Calculated properties

the aqueous cleavage of the Hf-O bond of HfF3-OSi(OH)3 (a cluster model of a silicate of Hf) by H3PO4, 3 further explicit waters, etchant at 1 mol/L, a path on which the metal first binds the new group; PBE0-D3(BJ)/SMD//B3LYP-D4 (remark: this method missed its lab check; includes the metal's uptake of water; the metal may hold too few waters; forms with a further bridge, which can be much lower, were left out); Gibbs free energy change at 25 °C from the separated reactants to transition state 1 (Hf-O bond-forming step) -36.6 kJ/mol; relative free energy ΔG of IM1 at 25 °C (bond still intact, new ligand other than water at the metal centre, separated reactants taken as zero) -50.5 kJ/mol
bixbyite In2O3 [Ia-3], Mg on In's site next to interstitial F, charge -1, spin 1/2, on the In site with 6 O at a mean 2.18 Å, about C1 symmetry; PBEsol on HSE06 geometries (remark: a lower, rearranged state exists); total fluorine spin population 0.07 electrons; total indium spin population -0.01 electrons; total magnesium spin population 0.00 electrons; total oxygen spin population 0.94 electrons